Calculated properties

Crystal & Case & Theory & Remark & Result \\
\hline
CH$_3$O adlayer on the Si-terminated IrSi(011) surface (axes b < a < c) & in-plane cell area 1.57 nm² & RPBE//rev-vdW-DF2 & not checked against measurements & mean energy of formation per adspecies at a surface density of 0.6 nm⁻², relative to CH$_4$(g), H$_2$O(g) and H$_2$(g) 0.35 eV; mean energy of formation per adspecies at a surface density of 2.5 nm⁻², relative to CH$_4$(g), H$_2$O(g) and H$_2$(g) 0.37 eV; mean energy of formation per adspecies at a surface density of 3.8 nm⁻², relative to CH$_4$(g), H$_2$O(g) and H$_2$(g) 0.38 eV; mean energy of formation per adspecies at a surface density of 5.1 nm⁻², relative to CH$_4$(g), H$_2$O(g) and H$_2$(g) 0.40 eV \\
oxidation of the Ge-Sn bond in the GeSn cluster model GeF$_3$-SnH$_3$ by aqueous peracetic acid & microsolvated by 3 additional H2O, etchant at 1 M, multistep oxidative route, not the lowest identified & r²SCAN-D4/SMD//B3LYP-D4 & this method missed its lab check; rough, as a constrained structure stands in for a saddle & ΔG‡(25 °C, largest rise from reactants or any earlier minimum) 68.1 kJ/mol \\
bare (110) face of molybdenum & reaction Mo(NMe2)4 → C8H23MoN4* + H* (by C-H scission; Mo(NMe2)4 = tetrakis(dimethylamido)molybdenum) at a full inhibitor layer of butanethiol (bound by BuSH → C4H9S* + ½ H2; 5.9 per nm²), less one molecule per cell,, 1.54 nm² surface unit cell, gas-phase pressure of 10 Pa & transition-state theory on r²SCAN+rVV10 & not checked against measurements; a higher saddle may lie on the way; a product has no bond to the surface, and might desorb; an unconfirmed saddle; its electronic state is in doubt; with estimated vibrations & common logarithm of the net per-site reaction rate in s⁻¹ at 150 °C, competition from other reactions ignored -37.4; common logarithm of the net per-site reaction rate in s⁻¹ at 250 °C, competition from other reactions ignored -31.2; common logarithm of the net per-site reaction rate in s⁻¹ at 350 °C, competition from other reactions ignored -27.1 \\
bare Cu(110) & reaction SiMe3(NMe2) → C5H14NSi* + H* (by C-H scission; SiMe3(NMe2) = (dimethylamino)trimethylsilane), 1.08 nm² cell, gas at 10 Pa & transition-state theory on optB88-vdW//r²SCAN+rVV10 & r2SCAN+rVV10 missed its lab check on sticking probabilities; assumes that the H is carried off & common logarithm of the net per-site reaction rate in s⁻¹ at 150 °C, competition from other reactions ignored -2.3; common logarithm of the net per-site reaction rate in s⁻¹ at 250 °C, competition from other reactions ignored -2.3; common logarithm of the net per-site reaction rate in s⁻¹ at 350 °C, competition from other reactions ignored -2.2; common logarithm of the net per-site reaction rate in s⁻¹ at 450 °C, competition from other reactions ignored -2.1 \\
amorphous InGaZnO_x (In/Ga/Zn molar ratio 1/3/2) & O atom (bonded to 1 In and 3 Ga; 3.75 Å from the defect) at interstitial H (charge -1; as H on metal; nearest metals Zn at 1.7 Å, Zn at 2.1 Å, Ga at 2.5 Å, In at 3.2 Å and Zn at 3.4 Å) & LAK on r²SCAN geometries & such values missed their lab check; a learned potential made the glass; usually not the lowest form at this charge & oxygen-17 quadrupolar coupling C_Q 2.76 MHz \\
amorphous In-Zn oxide (In:Zn = 5:1) & O atom (bonded to 3 In and 1 Zn at 1.92 to 2.23 Å), defect-free, quenched sample 2 & r²SCAN & such values missed their lab check; a learned potential made the glass & oxygen-17 quadrupolar coupling C_Q -1.71 MHz; quadrupole asymmetry parameter η 0.39 \\
amorphous InGaZnO4 of low density (4.75 g/cm³) & In atom (with a share of the trapped electrons; neighbours O at 2.13 and 2.19 Å; nearest metal Zn at 3.25 Å; 3.08 Å from the defect) at an O vacancy holding one H (charge -1; as H on metal; the missing O was bonded to 2 In and 1 Ga; nearest metals Ga at 1.9 Å, In at 2.0 Å, In at 3.1 Å, Zn at 3.1 Å and In at 3.8 Å) & HSE06 ΔSCF on r²SCAN geometries & not checked against measurements; a learned potential made the glass; it may ionize in a larger cell; metals trap two of the electrons, and in HSE06 such forms are almost never as stable as charge +1; without the cell's charged background, about 0.2 eV higher per unit of positive charge & core-electron binding energy shift ΔCEBE of In 3d from the In mean in the defect-free film -1.03 eV \\
the gas-phase dissociation Co(CO)(NO)(PH3) → Co(CO)(PH3) + NO & - & ωB97M-V//ωB97X-D3(BJ) & not checked against measurements; the double hybrid and the other functionals disagree; spin-contaminated & D_0 1.66 eV \\
HCl/wz-ZnO(10$\bar{1}$0) adsorption system (4.5 molecules nm⁻², initially bare surface) & surface area of 1.34 nm² per cell & HSE06//r²SCAN+rVV10 & - & valence band maximum of the slab relative to vacuum -8.03 eV; absolute conduction band edge energy of the slab (vacuum scale) -5.38 eV \\
freestanding (010)-oriented antipolar Pbca HfO$_2$ thin film with a thickness of 2 cation layers & Miller indices referred to a 10.0 × 5.2 × 5.0 Å cell, clean surface & r²SCAN+rVV10 & not checked against measurements; the film left that phase as it relaxed, and what it became depends on the search & average metal–oxygen bond distance for surface O bonded to 2 cations 1.95 angstrom; average Bader charge on surface O atoms bonded to 2 cations -1.20 e; average metal–oxygen bond distance for surface O bonded to 4 cations 2.17 angstrom; average Bader charge on surface O atoms bonded to 4 cations -1.35 e \\
4-atom Ti cluster adsorbed on Si(111) whose top Si atoms each carry one CH$_3$ & not reacted with the substrate & HSE06+D3(BJ)//r²SCAN+rVV10 & the same calculation in r2SCAN+rVV10 missed its lab check; a much lower form may have been missed; rests on an intact structure that is metastable against reacting with the surface; the program warned about an electronic state; the flat form may be barely stable, or a saddle & energy of the heaped or upright form less the flat-lying form -2.25 eV \\
free-standing ZrO$_2$ slab (parent phase: monoclinic P21/c, orientation: (100), cation layers: 6) & adsorbate density 1 H$_2$O/28 Å² on each face & PBEsol on r²SCAN+rVV10 geometries & the same calculation in r2SCAN+rVV10 missed its lab check & surface energy (mean of both faces, relative to the crystal and free H2O at 0 K) 0.64 J m-2; energy of adsorption on the initially bare film, per H$_2$O (negative when energetically favoured) -1.660 eV \\